At the r²SCAN+rVV10 level, rhombohedral F6 Mg1 Pd1 (No. 148) shows a net spin moment of 0.00 μB/atom. According to r2SCAN meta-GGA, Cu2MoO5 (C2/m) has a net spin moment of 0.00 μB/atom.